Relaxed structures from a DFT study of the aqueous cleavage of the Ge-Si bond of Ge(SiH3)3-SiH3 (a cluster model of SiGe) by NH2O⁻; 3 further explicit waters

They can include metastable forms and fragments. Learned potentials proposed many of the starting structures.

The reactants' complex (1 Ge, 20 H, 1 N, 4 O and 4 Si atoms, charge -1, singlet), relaxed in B3LYP-D4 in a continuum of water:
30
pbc="F F F"
Si 0.816 -2.303 -1.009
Ge -0.626 -0.464 -1.509
Si 0.571 1.598 -1.511
Si -1.513 -0.838 -3.702
Si -2.411 -0.367 0.065
O 0.157 0.326 1.446
N -0.113 1.579 2.076
O 2.691 -0.061 1.373
O 2.374 2.665 2.298
O -0.293 -1.476 3.23
H 0.36 -3.515 -1.744
H 2.212 -2.014 -1.432
H 0.816 -2.62 0.441
H 0.641 2.137 -2.9
H 1.968 1.436 -1.039
H -0.114 2.621 -0.682
H -0.429 -0.94 -4.718
H -2.303 -2.099 -3.754
H -2.411 0.277 -4.111
H -3.699 -0.617 -0.651
H -2.543 0.972 0.689
H -2.311 -1.42 1.106
H -0.807 2.063 1.496
H -0.606 1.382 2.956
H 1.671 0.107 1.367
H 2.966 0.012 0.448
H 1.405 2.38 2.256
H 2.816 1.842 2.01
H -0.142 -0.781 2.493
H -1.143 -1.884 3.013

The products' complex (1 Ge, 20 H, 1 N, 4 O and 4 Si atoms, charge -1, singlet), relaxed in B3LYP-D4 in a continuum of water:
30
pbc="F F F"
Si -2.022 1.463 -1.349
Ge -0.244 1.425 0.253
Si 1.943 2.261 -0.251
Si -0.675 0.665 2.479
Si -2.015 -2.456 0.118
O 0.354 -0.548 -0.248
N 0.703 -0.825 -1.595
O 2.101 -3.155 -1.167
O -0.821 3.268 0.91
O 2.288 -1.506 1.251
H -1.928 2.692 -2.186
H -2.082 0.296 -2.27
H -3.317 1.524 -0.618
H 1.875 3.558 -0.98
H 2.664 2.51 1.029
H 2.784 1.333 -1.058
H -0.411 -0.777 2.707
H 0.162 1.435 3.441
H -2.099 0.925 2.831
H -2.463 -1.123 0.58
H -1.649 -2.43 -1.315
H -3.169 -3.388 0.267
H -0.158 -0.805 -2.153
H 1.287 -0.057 -1.949
H 2.369 -2.888 -0.268
H 1.574 -2.353 -1.459
H -0.728 3.931 0.21
H 3.036 -0.9 1.148
H -0.909 -2.973 0.952
H 1.549 -1.104 0.691

An intermediate (1 Ge, 20 H, 1 N, 4 O and 4 Si atoms, charge -1, singlet), relaxed in B3LYP-D4 in a continuum of water:
30
pbc="F F F"
Si -1.085 0.96 -1.429
Ge -1.269 -0.279 0.618
Si -2.583 0.837 2.284
Si 0.7 -1.327 1.51
Si 1.207 2.605 1.319
O -2.44 -1.694 0.186
N -1.887 -2.584 -0.795
O 0.752 -2.762 -1.846
O 3.499 1.034 -0.552
O 2.224 -0.464 -2.468
H 0.206 1.677 -1.538
H -2.192 1.952 -1.485
H -1.23 0.039 -2.586
H -3.866 0.11 2.489
H -1.859 0.879 3.58
H -2.895 2.224 1.857
H 1.903 -1.099 0.678
H 0.953 -0.801 2.876
H 0.452 -2.791 1.611
H 0.019 1.638 1.444
H 0.396 3.737 0.69
H 1.13 3.114 2.759
H -2.008 -3.524 -0.404
H -2.522 -2.537 -1.599
H -0.137 -2.57 -1.459
H 1.186 -1.896 -2.004
H 2.873 1.542 0.048
H 4.056 1.719 -0.953
H 2.647 0.104 -1.776
H 1.768 0.157 -3.056
